r2SCAN predicts that Na3CrZr2S6 [C2/m] has a formation energy of -1.6 eV/atom.
r2SCAN predicts that Sr2Rh3PtGe4 [P-4m2, #115] has a width of hyperbolic range of 0.00 eV and a mean interband ε2 from 800 to 2500 nm of 43.
r2SCAN gives AgCu6VMo5O24 [P1, #1] a hole mass (at 4° from [110]) of 19 m_e.
r²SCAN+U+rVV10 gives RbKV2Br8 [R-3] an effective density of valence states at 300 K of 6.8e+20 per cm³, a distance to the next valence band of its spin of 0.00 eV and a distance to the valence top of the other spin of 1.13 eV.
r2SCAN predicts that NaEuGa4 [P-6m2, #187] has an electrons per atom (filled shells, Eu 5d) of 1.9, a band centre from the Fermi level (filled shells, Eu 5d) of -2.81 eV, an electrons per atom (filled shells, Eu 4f) of 6.8, a band centre from the Fermi level (filled shells, Eu 4f) of -0.36 eV, an electrons per atom (filled shells, Ga 4s) of 1.1 and a band centre from the Fermi level (filled shells, Ga 4s) of -6.28 eV.
r²SCAN+U gives Ba3Fe2O5Br2 [I2_13, #199] a field gradient Vzz (Br) of -6.57 ×10²¹ V/m², a field gradient's asymmetry (Br) of 0.00, a quadrupole coupling size (Br) of 49.0 MHz and a highest NQR line (Br) of 24.5 MHz.
r²SCAN shifted to the HSE06 gap predicts that Pb2In2Si2O9 [Pna2_1, #33] has an onset of direct absorption at 1 per μm of 4.89 eV, a calculated onset above band gap of 0.35 eV, an onset of direct absorption at 10 per μm of 5.20 eV, a direct absorption at 589 nm of 0.00 per μm and an efficiency of an ideal solar cell 0.5 μm thick by direct absorption of 0.0 %.
r2SCAN gives Sc3NbPt12 [P4/mmm, #123] an electrons per atom (filled shells, Sc 3d) of 1.8, a band centre from the Fermi level (filled shells, Sc 3d) of -3.20 eV, an electrons per atom (filled shells, Nb 4d) of 4.0, a band centre from the Fermi level (filled shells, Nb 4d) of -4.00 eV, an electrons per atom (filled shells, Pt 5d) of 8.9 and a band centre from the Fermi level (filled shells, Pt 5d) of -3.56 eV.